Computed values

r2SCAN+rVV10 with HSE06 band edges predicts that the ZrTe2–ML GaSe interface (remark: this method failed a lab check: a barrier's change between two contacts, against spectra) has a φBn of 1.59 eV and a φBp of 1.40 eV.
r2SCAN+rVV10 with HSE06 band edges predicts that LaGa2(0001) on top of GaSe(0001) (P63/mmc) (remark: this method failed a lab check: a barrier's change between two metals on one substrate) has a φBn of 0.792 eV and a φBp of 1.00 eV.
r2SCAN+rVV10 with HSE06 band edges predicts that Au(110) on top of LaNbO4(010) (remark: this method failed a lab check: a barrier's change between two metals on one substrate) has a φBn of 1.58 eV and a φBp of 3.68 eV.
r2SCAN+rVV10 with HSE06 band edges predicts that CrB(010) on top of MoSe2(0001) (remark: this method failed a lab check: a barrier's change between two metals on one substrate) has a φBn of 0.438 eV and a φBp of 0.963 eV.
r2SCAN with HSE06 band edges predicts that Cu on a GaSb(100) substrate (remark: this method failed a lab check: a barrier's change between two contacts on one III–V crystal; this method failed a lab check: a barrier's change between two nitrides or other such compounds on Si or Ge) has a φBn of 0.373 eV and a φBp of 0.165 eV. In experiments on Cu on GaSb, the Schottky barrier for electrons is 0.47 eV (300 K, n-type; average where reported values spread).
r2SCAN+rVV10 with HSE06 band edges predicts that LaPd3(111) on top of CaO2H2(0001) (remark: this method failed a lab check: a barrier's change between two metals on one substrate) has a φBn of 1.72 eV and a φBp of 4.42 eV.
r2SCAN+rVV10 with HSE06 band edges gives Ag(110) on top of SiSe2(010), coincidence cell 4 (remark: this method failed a lab check: a barrier's change between two metals on one substrate) a φBn of 0.315 eV and a φBp of 2.34 eV.
r2SCAN with HSE06 band edges gives Ti on an AlAs(001) substrate (remark: this method failed a lab check: a barrier's change between two contacts on one III–V crystal; this method failed a lab check: a barrier's change between two nitrides or other such compounds on Si or Ge) a φBn of 0.765 eV and a φBp of 1.23 eV.
r2SCAN+rVV10 with HSE06 band edges predicts that NbAs2(10-1) on top of Ba3TiS5(001) (remark: this method failed a lab check: a barrier's change between two metals on one substrate) has a φBn of 0.850 eV and a φBp of 1.35 eV.
r2SCAN+rVV10 with HSE06 band edges predicts that the Ni(111)–ML TiS3 interface (remark: the sheet didn't stay whole; this method failed a lab check: a barrier's change between two contacts, against spectra) has a φBn of 0.198 eV and a φBp of 0.917 eV.
r2SCAN+rVV10 with HSE06 band edges gives bcc W(110) on top of BaO(100) (remark: this method failed a lab check: a barrier's change between two metals on one substrate) a φBn of 1.08 eV and a φBp of 2.15 eV.
r2SCAN+rVV10 with HSE06 band edges predicts that P-3m1 ZrTe2(0001) on P4/mbm RbAlF4(100), fit 2 (remark: this method failed a lab check: a barrier's change between two metals on one substrate) has a φBn of 4.95 eV and a φBp of 4.71 eV.
r2SCAN+rVV10 with HSE06 band edges predicts that Cu(111) on top of SnSe(100) (Pnma) (remark: this method failed a lab check: a barrier's change between two metals on one substrate) has a φBn of 0.270 eV and a φBp of 0.713 eV.
r2SCAN+rVV10 with HSE06 band edges gives I4/mmm NbGa3(001) on F-43m ZnS(100) (remark: this method failed a lab check: a barrier's change between two metals on one substrate) a φBn of 1.35 eV and a φBp of 2.06 eV.
r2SCAN+rVV10 with HSE06 band edges predicts that TaB(010) on top of hexagonal GaN(10-10) (remark: this method failed a lab check: a barrier's change between two metals on one substrate) has a φBn of 1.07 eV and a φBp of 2.13 eV.
r2SCAN+rVV10 with HSE06 band edges gives LaMg3(111) on top of SiC2N4(111) (remark: this method failed a lab check: a barrier's change between two metals on one substrate) a φBn of 1.56 eV and a φBp of 4.01 eV.
r2SCAN+rVV10 with HSE06 band edges gives Pnma PtSi(100) on R-3 Te4O9(0001) (remark: this method failed a lab check: a barrier's change between two metals on one substrate) a φBn of 1.21 eV and a φBp of 2.41 eV.
r2SCAN+rVV10 with HSE06 band edges gives cubic TaN(100) on top of RbAlF4(100), coincidence cell 2 (remark: this method failed a lab check: a barrier's change between two metals on one substrate) a φBn of 1.79 eV and a φBp of 7.87 eV.
r2SCAN with hybrid band edges gives La0.7Si0.3O1.65 in contact with GaN (remark: a learned potential made the glass; this method failed a lab check: barrier for electrons) an Ec(La0.7Si0.3O1.65) - Ec(GaN) of 2.49 eV.
r2SCAN+rVV10 with HSE06 band edges gives Au(111) on top of OsP2(001) (remark: this method failed a lab check: a barrier's change between two metals on one substrate) a φBn of 0.819 eV and a φBp of 0.557 eV.
r2SCAN+rVV10 with HSE06 band edges predicts that Ag(100) on top of BaO2(001) (remark: this method failed a lab check: a barrier's change between two metals on one substrate) has a φBn of 2.21 eV and a φBp of 1.65 eV.
r2SCAN+rVV10 with HSE06 band edges gives Cmcm ZrSi2(010) on Fm-3m CrN(100) (remark: this method failed a lab check: a barrier's change between two metals on one substrate) a φBn of 0.398 eV and a φBp of 1.22 eV.
r2SCAN+rVV10 with HSE06 band edges predicts that Pm-3m Ni3Si(100) on P-31m CdAs2O6(10-12) (remark: this method failed a lab check: a barrier's change between two metals on one substrate) has a φBn of 0.536 eV and a φBp of 3.68 eV.
r2SCAN+rVV10 with HSE06 band edges predicts that Nb(110) on top of CaZrO3(001) (remark: this method failed a lab check: a barrier's change between two metals on one substrate) has a φBn of 0.937 eV and a φBp of 4.70 eV.